Calculated properties

Compound, Symmetry, Case, Functional, Remark, Result
N vacancy plus S close to the interface between Si3N4 and a polar face of GaN, -, "GaN(0001)/a-Si3N4, Ga face, interface 1, distance 1.2 Å into a-Si3N4", HSE06, one site in one model, "net spin moment, q = +1 0.00 μ_B; d_min of the S atom (bond to Si, q = +1) 2.162 angstrom; IAO partial charge on S (charge state +1) -0.25 e"
shorted Ru(0001)/t-ZrO2(100) (P42/nmc)/Ru(0001) capacitor, -, "8 cation planes thick, clamped to the polar phase's lattice, pseudocubic indices, fourfold axis in the plane along the polar phase's long axis, hcp Ru strained to fit the film, abrupt single-domain model", PBEsol with a finer k-mesh on r2SCAN+rVV10 geometries, the same calculation in HSE06 missed its lab check; the electrode is strained by up to 5.5%; the film's middle turned polar, "electron injection barrier (average of top and bottom contacts) 1.27 eV; (Φp,top + Φp,bottom)/2 2.56 eV"
α-cristobalite SiO2(101) with a surface OCH3 density of 4.9 nm⁻², -, "etch step (*O)3Si(OCH3) + HF(g) → (*O)3SiF + CH3OH(g) (HF replacing OCH3), in-plane cell area of 1.63 nm²", r2SCAN+rVV10, this method missed its lab check on barriers, activation energy Ea with respect to the adsorbed reactant state 1.19 eV; ΔETS vs. isolated reactants 0.63 eV; reverse barrier from the adsorbed products 1.35 eV
polar orthorhombic HfO2, No. 29, "Sr_{Hf}-Ta_{Hf} complex, charge -2, spin 1/2, about C1 symmetry, nucleus: Sr with 8 O at 2.27 to 3.05 Å, part of the defect, 3.7 Å from the atom with the most spin", PBEsol on HSE06 geometries, "the electron may be partly the host's own; the sign means little, as η is near 1", ⁸⁷Sr quadrupole coupling e²Qq/h -44.2 MHz
CoAl, No. 221, He bound to the Al vacancy, RPBE on rescaled r2SCAN geometries, "not checked against measurements; run without spin, though r2SCAN would give the crystal moments", log₁₀(N_vac/N_host) for a trapped He fraction of 0.5 at T = 100 °C -48.0; log₁₀(N_vac/N_host) for a trapped He fraction of 0.5 at T = 400 °C -26.5; log₁₀(N_vac/N_host) for a trapped He fraction of 0.5 at T = 800 °C -16.6
gaseous Mo(PhEt)(CO), -, name: carbonyl(ethylbenzene)molybdenum, G0W0@ωB97X-D3(BJ)//ωB97X-D3(BJ), not checked against measurements, "binding energy of occupied level 13, counted from the highest, with levels of like energy grouped 14.4 eV; binding energy of occupied level 14, counted from the highest, with levels of like energy grouped 14.7 eV; binding energy of occupied level 15, counted from the highest, with levels of like energy grouped 15.0 eV; binding energy of occupied level 16, counted from the highest, with levels of like energy grouped 15.7 eV; binding energy of occupied level 17, counted from the highest, with levels of like energy grouped 17.1 eV; binding energy of occupied level 18, counted from the highest, with levels of like energy grouped 17.5 eV"
bilayer of WSiGeN4 (N-Ge-N-W-N-Si-N from the bottom) on WSi2N4 in AbBcBbA CbBaBbC stacking, -, "atomic planes listed from the bottom, A/B/C for anions, layers strained to share one in-plane unit cell", rev-vdW-DF2, not checked against measurements, calculated electronic band gap 1.33 eV
"cyclo[CH2CH2CH2CHCH2CH2CHCH]/θ-CuAl2(101), Al/Cu termination", -, -, optB88-vdW//rev-vdW-DF2, the same calculation in rev-vdW-DF2 missed its lab check, formation energy w.r.t. CH4(g) + H2(g) 6.52 eV